Computed values

WMoGeSi3 (Amm2), (010) surface, 6.8 Å film
functional: r2SCAN+rVV10
remark: doubtful: it includes the strain energy of another functional's geometry
surface energy per unit area: 2.5 J m⁻²

TiZrHf$_2$Si$_8$ (Pm, #6), Zr$_{\mathrm{Hf}}^{0}$ defect (site 2 of 2), 24-atom simulation cell
functional: GGA-PBEsol
average DOS within approximately ±0.4 eV of the Fermi level: 0.243 states/eV per atom

monoclinic InSe (C2/m, #12), two-dimensional (2D) nanosheet, 1-layer-thick film
functional: PBE+D3(BJ)
cleaving energy: 0.5 J m⁻²

BAs (P6$_3$/mmc, #194), two-dimensional (2D) nanosheet, 1-layer-thick film
functional: r²SCAN
E$_{vac}$ − E$_{VBM}$: 5.1 eV

MoTiN$_2$ (P$\bar{3}$m1, #164), (10$\bar{1}$0) surface plane, 7.3 Å thick film
functional: rVV10
calculated energy band gap: 0.0 eV

SnGeSe2 (Pmc21), sheet, 2 layers
functional: rev-vdW-DF2
cleaving energy: 0.5 J m⁻²

NbTi$_2$CN$_2$ (Imm2, #44), (010) surface plane, 8.6 Å thick film
functional: GGA-PBEsol
surface energy per unit area: 1.7 J m⁻²

Si5C2Ge3 (I-4m2), (100) surface, 3.6 Å film
functional: GGA-PBE
conduction band minimum below the vacuum level: 4.3 eV

ZnCd$_3$SSe$_3$ (Cm, #8), (010) surface plane, 10.4 Å thick film
functional: PET-OMat-S (machine-learned potential)
surface energy per unit area: 0.2 J m⁻²

Co$_2$Fe (P$\bar{6}$m2, #187)
functional: GGA-PBEsol
lattice constant a: 2.442 Å
c-axis lattice parameter: 12.02 Å
density ρ: 9.293 g/cm³
⟨d$_{NN}$⟩: 2.439 Å
separation of the closest pair of atoms: 2.435 Å

AgCu3O2 (R-3m), (0001) surface, 12.5 Å film
functional: GGA-PBE
conduction band minimum below the vacuum level: 4.5 eV

TaWMo2N4 (P3m1), neutral Mo-on-W antisite, 32-atom cell, from the pure elements
functional: GGA-PBE
remark: doubtful: it includes the strain energy of another functional's geometry
formation enthalpy: -0.3 eV

Cd$_3$Na$_2$S$_4$ (P$\bar{4}$3m, #215)
functional: LDA
remark: doubtful: it includes the strain energy of another functional's geometry
E$_{form}$: -0.8 eV per atom

Sn$_3$SiGe$_4$ (P$\bar{4}$3m, #215), B$_{\mathrm{Sn}}$ defect, 1-in-12 replacement
functional: LDA
remark: doubtful
average DOS within approximately ±0.4 eV of the Fermi level: 0.126 states/eV per atom

rhombohedral MoS$_2$
functional: HSE06@PBE
calculated energy band gap: 1.4 eV

Ni$_3$PtCo$_2$Si$_6$ (Pm, #6)
functional: LDA
remark: doubtful: it includes the strain energy of another functional's geometry
E$_{form}$: -0.6 eV per atom